First-principles data

When HfZrTiS6 (R3) is calculated with r2SCAN+D3(BJ), the conduction-band effective mass is 0.70 m_e.

We ran r²SCAN on N1 P1 Sc2 (P4/mmm, tetragonal) (at 4.5 GPa) and found that its volume change is -3.184 %.

When Au2 Cr1 O2 (P$\bar{3}$m1, trigonal) is calculated with HSE, the volume is 13.1 Å³ per atom.

We ran HSE on ordered Ba$_{0.125}$Sr$_{0.875}$Ge$_{2}$ (Pm, monoclinic) (on the lattice of BaSr7Si16) and found that its computed band gap is 0.49 eV.

When Pb3 S2 Se4 Sn3 (P$\bar{3}$m1, trigonal) (+2.25% uniaxial strain along [1-100], other dimensions held) is calculated with HSE, the computed smallest direct gap is 0.269 eV.

When HgGaAlSe4 (I-4) is calculated with r²SCAN, the static dielectric constant κ is 11.7.

We ran r²SCAN on La4Sc (R-3m) (at 1.5 GPa) and found that its near-Fermi-level density of states (DOS, window half-width ≈ 0.2 eV) is 1.470 states/eV per atom.

When ordered In$_{0.2}$Ga$_{0.4}$Al$_{0.4}$As (I$\bar{4}$m2, tetragonal) is calculated with GFN1-xTB (tight binding), the C44 is 28.56 GPa, the Poisson's ratio (Hill) is 0.331, the Vickers hardness (empirical model) is 3.514 GPa, the longitudinal wave velocity of the polycrystalline aggregate is 4.362 km s⁻¹, the v$_{t}$ (polycrystal) is 2.191 km s⁻¹ and the Θ$_{D}$ (elastic) is 255.8 K.

When ordered Hf$_{3}$Te$_{0.5}$Se$_{1.5}$ (Amm2, orthorhombic) is calculated with rVV10 (remark: without LO-TO splitting), the highest optical phonon frequency at Γ is 196 cm⁻¹.

We ran r²SCAN on ordered Cu$_{2}$ZrSe$_{1.5}$S$_{1.5}$ (Cm, monoclinic) (-3% biaxial strain in the (001) plane) and found that its longest S–neighbour distance in the first coordination sphere is 2.798 Å and its strain component in the direction normal to (001) is 2.618 %.

We ran mBEEF on H4 Na4 Pd1 Pt1 (Cmmm, orthorhombic) and found that its volume is 14.1 Å³ per atom.

When ordered Sr$_{2}$SeBr$_{0.5}$Cl$_{1.5}$ (Cm, monoclinic) is calculated with GGA-PBEsol, the static dielectric constant κ is 8.1.

We ran r²SCAN on LaLu3O4F4 (Imm2) and found that its volume is 13.7 Å³ per atom.

We ran mBEEF on Al1 F6 Y1 (Fm$\bar{3}$m, cubic) and found that its volume is 15.7 Å³ per atom.

We ran vdW-DF3-opt1 on La2CdO2 (I4/mmm) and found that its near-Fermi-level density of states (DOS, window half-width ≈ 0.2 eV) is 0.606 states/eV per atom.

We ran PBEsol+D3(BJ) on Ga2 In1 Se2 Te1 (P3m1, trigonal) (remark: doubtful: it includes the strain energy of another functional's geometry) and found that its formation enthalpy is -0.36 eV atom⁻¹.

When ordered Sc$_{0.5}$In$_{0.5}$N (R3m, rhombohedral) is calculated with r2SCANh, the computed band gap is 2.21 eV.

When Cd1 Fe2 Y3 (P4/mmm, tetragonal) is calculated with GGA-PBEsol, the net magnetic moment μ is 0.42 μB per atom.

We ran LDA on Cd1 Pb3 Se4 Sn2 Te2 (C2, monoclinic) (remark: doubtful: it includes the strain energy of another functional's geometry) and found that its formation enthalpy is -0.40 eV atom⁻¹.

We ran MACE-MPA-0 (machine-learned potential) on Br1 H1 Se1 Tl2 (P2$_{1}$/m, monoclinic) (remark: doubtful: it relaxed to a cell whose proportions differ from the given one's by over 8%) and found that its formation enthalpy is -0.54 eV atom⁻¹.

When ordered In$_{0.6}$Al$_{0.4}$P (I$\bar{4}$m2, tetragonal) (+2% biaxial strain in the (001) plane, other dimensions held) is calculated with r²SCAN, the E$_{strained}$ − E$_{unstrained}$ is 9.682 meV per atom and the average of the two in-plane principal stresses (tension taken as positive) is 3.158 GPa.

When ordered LiIn$_{0.5}$Ga$_{0.5}$Se$_{2}$ (I$\bar{4}$, tetragonal) is calculated with GGA-PBEsol (remark: without LO-TO splitting), the highest optical phonon frequency at Γ is 357 cm⁻¹.

We ran HSE on Al1 Au1 O1 Se1 (Cmme, orthorhombic) and found that its volume is 15.8 Å³ per atom.

We ran rSCAN on Al1 B4 N5 (I$\bar{4}$, tetragonal) (+4.5% biaxial strain in the (001) plane) and found that its E$_{strained}$ − E$_{unstrained}$ is 53.12 meV per atom and its average of the two in-plane principal stresses (tension taken as positive) is 26.87 GPa.

When ScNiAs (F-43m) (-1.5% biaxial strain in the (001) plane, other dimensions held) is calculated with r²SCAN, the average nearest-neighbor distance ⟨d$_{NN}$⟩ is 2.486 Å, the shortest As nearest-neighbour distance is 2.486 Å and the longest As–neighbour distance in the first coordination sphere is 2.486 Å.

We ran MN15 on C1 Cl1 O2 Pb1 (C2/m, monoclinic) (+1% biaxial strain in the (010) plane) and found that its computed band gap is 6.18 eV.

When ZrNb2Si6 (C222) is calculated with WC, the near-Fermi-level density of states (DOS, window half-width ≈ 0.2 eV) is 0.231 states/eV per atom.

We ran HSEsol on Ga1 Mn1 Rh2 (Fm$\bar{3}$m, cubic) (-1.5% uniaxial strain along [001]) and found that its volume is 13.4 Å³ per atom.

We ran r²SCAN on C15 NbCr$_{2}$ (Fd$\bar{3}$m, cubic) (remark: without LO-TO splitting) and found that its highest optical phonon frequency at Γ is 409 cm⁻¹.

We ran r²SCAN on Ag1 Al2 Au1 O4 (P$\bar{6}$m2, hexagonal) (remark: without LO-TO splitting) and found that its highest optical phonon frequency at Γ is 801 cm⁻¹.

When Ca3 Cd2 (Immm, orthorhombic) is calculated with GGA-PBEsol (remark: without LO-TO splitting), the highest optical phonon frequency at Γ is 182 cm⁻¹.

We ran HSE on Bi1 In1 Se4 (P2/c, monoclinic) and found that its volume is 30.8 Å³ per atom.